1. (101)-oriented RhAs surface in Pnma, #62: r²SCAN work function 5.11 eV
2. NaAl₃As₂Te₂ in P-4m2, #115, face: (1 1 4): a learned potential, on slabs that it relaxed and DFT didn't area-weighted surface energy of the Wulff shape (MLIP-relaxed slabs, no DFT relaxation) 0.45 J/m2, relative area of the predominant {hkl} family on the equilibrium crystal shape (ECS), from MLIP-optimized slabs without DFT reoptimization 55 %, flatness of the equilibrium crystal shape from slabs relaxed with a machine-learning potential rather than DFT 2.79, elongation of the Wulff construction from slabs optimized with a machine learning interatomic potential but not with DFT 1, sphericity Ψ of the Wulff construction from slabs optimized with a machine-learned interatomic potential and not with DFT 0.77, relative area of the {114} form in the equilibrium morphology (slabs optimised with a machine-learning force field, not by DFT) 13 %
3. HgZn11Ga2Al2S16Cl4 in P-4: r2SCAN+rVV10 G 22 GPa, E 54 GPa
4. In3Ga27Rh2O48 in P1: r2SCANh calculated band gap Eg 2.32 eV